At the rev-vdW-DF2 level, an ordered monolayer of the alcohol C10H5F17O (R-OH → RO* + ½ H2, R = 1H,1H,2H,2H-perfluorodecyl) on clean Rh(111) (2.3 molecules per nm², 1 per cell) shows a number of gauche defects in the chains of 0 per cell, a mean count of surface attachment bonds of 3 per molecule and a mean O_ads–Rh_surf bond length of 2.14 angstrom.

At the rev-vdW-DF2 level, an ordered monolayer of the carboxylic acid C11H5F17O2 (R-COOH → RCOO* + H*, R = 1H,1H,2H,2H-perfluorodecyl, H* on a surface anion) on bare tetragonal SrTiO3(001), SrO-ended (2.2 molecules per nm², 2 per cell) shows a number of gauche defects in the chains of 1 per cell, a mean count of surface attachment bonds of 2.5 per molecule, a mean O_ads–Sr_surf bond length of 2.48 angstrom and a bond distance between the adsorbate F and the surface Sr of 2.92 angstrom.

According to rev-vdW-DF2, an ordered monolayer of the carboxylic acid C12H24O3 (R-COOH → RCOO* + ½ H2, R = 11-hydroxyundecyl) on clean Ni(111) (3.85 molecules per nm², 1 per cell) has a number of gauche defects in the chains of 0 per cell, a mean count of surface attachment bonds of 2 per molecule and a mean O_ads–Ni_surf bond length of 1.94 angstrom.

At the rev-vdW-DF2 level, an ordered monolayer of the sulfonic acid C10H5F17O3S (R-SO3H → RSO3* + ½ H2, R = 1H,1H,2H,2H-perfluorodecyl) on clean Ta(110) (3.26 molecules per nm², 1 per cell) shows a number of gauche defects in the chains of 0 per cell, a mean count of surface attachment bonds of 3 per molecule and a mean O_ads–Ta_surf bond length of 2.25 angstrom.

At the rev-vdW-DF2 level, an ordered monolayer of the thiol C11H24S (R-SH → RS* + H*, R = undecyl, H* on a surface anion) on bare rutile TiO2(110) (2.61 molecules per nm², 1 per cell) (remark: sensitive to the slab's thickness) shows a number of gauche defects in the chains of 0 per cell, a mean count of surface attachment bonds of 1 per molecule and a bond distance between the adsorbate S and the surface Ti of 2.41 angstrom.

At the rev-vdW-DF2 level, an ordered monolayer of the carboxylic acid C12H22O2 (R-COOH → RCOO* + ½ H2, R = undec-10-enyl) on bare Mo(110) (4.09 molecules per nm², 2 per cell) (remark: a carboxylate has bent over, and binds through its carbon too) shows a number of gauche defects in the chains of 0 per cell, a mean count of surface attachment bonds of 6 per molecule, a mean O_ads–Mo_surf bond length of 2.18 angstrom and a mean C_ads–Mo_surf bond length of 2.43 angstrom.

At the rev-vdW-DF2 level, an ordered monolayer of the aminosilane C22H49NSi (O-H* + R-SiMe2(NMe2) → O-SiMe2R* + HNMe2, R = octadecyl) on Si(111), with one OH on each top Si atom (2.61 molecules per nm², 1 per cell) shows a number of gauche defects in the chains of 0 per cell, a mean count of surface attachment bonds of 1 per molecule and a bond distance between the adsorbate Si and the surface O of 1.68 angstrom.

According to rev-vdW-DF2, an ordered monolayer of the thiol C12H23F3S (R-SH → RS* + H*, R = 12,12,12-trifluorododecyl, H* on a surface anion) on adsorbate-free monoclinic ZrO2(-111) surface (4.51 molecules per nm², 2 per cell) (remark: protons moved, so the layer isn't quite the equation's product) has a number of gauche defects in the chains of 0 per cell, a mean count of surface attachment bonds of 1.5 per molecule and a mean S_ads–Zr_surf bond length of 2.91 angstrom.

According to rev-vdW-DF2, an ordered monolayer of the carboxylic acid C12H24O3 (R-COOH → RCOO* + ½ H2, R = 11-hydroxyundecyl) on clean Al(111) (3.63 molecules per nm², 1 per cell) has a number of gauche defects in the chains of 0 per cell, a mean count of surface attachment bonds of 2 per molecule and a mean O_ads–Al_surf bond length of 1.92 angstrom.

According to rev-vdW-DF2, an ordered monolayer of the carboxylic acid C9H18O2 (R-COOH → RCOO* + ½ H2, R = octyl) on uncoated ZrN(100) substrate (3.82 molecules per nm², 2 per cell) has a number of gauche defects in the chains of 0 per cell, a mean count of surface attachment bonds of 2 per molecule and a mean O_ads–Zr_surf bond length of 2.21 angstrom.

At the rev-vdW-DF2 level, an ordered monolayer of the sulfonic acid C4H10O3S (R-SO3H → RSO3* + H*, R = butyl, H* on a surface anion) on clean hexagonal La2O3(0001) (4.99 molecules per nm², 2 per cell) (remark: includes a rearrangement of the surface) shows a number of gauche defects in the chains of 0 per cell, a mean count of surface attachment bonds of 4 per molecule and a mean O_ads–La_surf bond length of 2.74 angstrom.

At the rev-vdW-DF2 level, an ordered monolayer of the sulfonic acid C12H26O3S (R-SO3H → RSO3* + H*, R = dodecyl, H* on a surface anion) on bare rutile GeO2(110) (3.74 molecules per nm², 2 per cell) (remark: sensitive to the slab's thickness) shows a number of gauche defects in the chains of 0 per cell, a mean count of surface attachment bonds of 1.5 per molecule and a mean O_ads–Ge_surf bond length of 2.03 angstrom.

According to rev-vdW-DF2, an ordered monolayer of the aminosilane C15H36N2Si (O-H* + R-SiMe2(NMe2) → O-SiMe2R* + HNMe2, R = 11-aminoundecyl) on α-Al2O3(0001) (hydroxylated, 15.3 μ-OH/nm²) (3.41 molecules per nm², 2 per cell) has a number of gauche defects in the chains of 0 per cell, a mean count of surface attachment bonds of 1 per molecule and a mean Si_ads–O_surf bond length of 1.67 angstrom.

At the rev-vdW-DF2 level, an ordered monolayer of the alcohol C4H10O (R-OH → RO* + H*, R = butyl, H* on a surface anion) on uncoated GaN(10-10) substrate (2.43 molecules per nm², 2 per cell) shows a number of gauche defects in the chains of 0 per cell, a mean count of surface attachment bonds of 1 per molecule and a mean O_ads–Ga_surf bond length of 1.84 angstrom.

At the rev-vdW-DF2 level, an ordered monolayer of the carboxylic acid C11H5F17O2 (R-COOH → RCOO* + ½ H2, R = 1H,1H,2H,2H-perfluorodecyl) on clean Ti(0001) (2.25 molecules per nm², 1 per cell) (remark: r2SCAN+rVV10's magnetism here may be an artefact; a carboxylate has bent over, and binds through its carbon too; without spin, though the layer may be magnetic) shows a number of gauche defects in the chains of 0 per cell, a mean count of surface attachment bonds of 9 per molecule, a mean O_ads–Ti_surf bond length of 2.10 angstrom and a mean C_ads–Ti_surf bond length of 2.39 angstrom.

At the rev-vdW-DF2 level, an ordered monolayer of the carboxylic acid C12H24O3 (R-COOH → RCOO* + H*, R = 11-hydroxyundecyl, H* on a surface anion) on adsorbate-free monoclinic HfO2(001) surface (3.79 molecules per nm², 1 per cell) (remark: includes a rearrangement of the surface) shows a number of gauche defects in the chains of 0 per cell, a mean count of surface attachment bonds of 3 per molecule and a mean O_ads–Hf_surf bond length of 2.34 angstrom.

According to rev-vdW-DF2, an ordered monolayer of the aminosilane C15H33NSi (O-H* + R-SiMe2(NMe2) → O-SiMe2R* + HNMe2, R = undec-10-enyl) on 4H-SiC(0001), with one OH on each top Si atom (3.05 molecules per nm², 1 per cell) (remark: on the hexagonally stacked one of this polytype's two terraces; the reference surface relaxed to a lower form) has a number of gauche defects in the chains of 1 per cell, a mean count of surface attachment bonds of 1 per molecule and a bond distance between the adsorbate Si and the surface O of 1.69 angstrom.

According to rev-vdW-DF2, an ordered monolayer of the amine C8H19N (R-NH2 → RNH2*, R = octyl) on uncoated RuO2(110) substrate (2.55 molecules per nm², 1 per cell) (remark: r2SCAN+rVV10's magnetism here may be an artefact; without spin, though the layer may be magnetic) has a number of gauche defects in the chains of 0 per cell, a mean count of surface attachment bonds of 1 per molecule and a bond distance between the adsorbate N and the surface Ru of 2.14 angstrom.

According to rev-vdW-DF2, an ordered monolayer of the carboxylic acid C13H26O2 (R-COOH → RCOO* + ½ H2, R = dodecyl) on uncoated NiAl(110) substrate (4.33 molecules per nm², 1 per cell) has a number of gauche defects in the chains of 0 per cell, a mean count of surface attachment bonds of 2 per molecule and a mean O_ads–Al_surf bond length of 1.90 angstrom.

According to rev-vdW-DF2, an ordered monolayer of the carboxylic acid C11H5F17O2 (R-COOH → RCOO* + ½ H2, R = 1H,1H,2H,2H-perfluorodecyl) on bare Pt(111) (3 molecules per nm², 1 per cell) has a number of gauche defects in the chains of 0 per cell, a mean count of surface attachment bonds of 2 per molecule and a mean O_ads–Pt_surf bond length of 2.10 angstrom.

According to rev-vdW-DF2, an ordered monolayer of the thiol C11H22S (R-SH → RS* + H*, R = undec-10-enyl, H* on a surface anion) on bare rutile SnO2(110) (3.11 molecules per nm², 2 per cell) (remark: sensitive to the slab's thickness) has a number of gauche defects in the chains of 0 per cell, a mean count of surface attachment bonds of 1 per molecule and a mean S_ads–Sn_surf bond length of 2.51 angstrom.

At the rev-vdW-DF2 level, an ordered monolayer of the sulfonic acid C4H10O3S (R-SO3H → RSO3* + ½ H2, R = butyl) on clean Ag(111) (3.47 molecules per nm², 1 per cell) shows a number of gauche defects in the chains of 0 per cell, a mean count of surface attachment bonds of 3 per molecule and a mean O_ads–Ag_surf bond length of 2.34 angstrom.

According to rev-vdW-DF2, an ordered monolayer of the carboxylic acid C11H5F17O2 (R-COOH → RCOO* + H*, R = 1H,1H,2H,2H-perfluorodecyl, H* on a surface anion) on bare β-Ga2O3(010) (2.91 molecules per nm², 2 per cell) has a number of gauche defects in the chains of 1 per cell, a mean count of surface attachment bonds of 2 per molecule and a mean O_ads–Ga_surf bond length of 2.02 angstrom.

At the rev-vdW-DF2 level, an ordered monolayer of the carboxylic acid C13H23F3O2 (R-COOH → RCOO* + ½ H2, R = 12,12,12-trifluorododecyl) on clean Co(0001) (4.76 molecules per nm², 1 per cell) shows a number of gauche defects in the chains of 0 per cell, a mean count of surface attachment bonds of 2 per molecule and a mean O_ads–Co_surf bond length of 1.98 angstrom.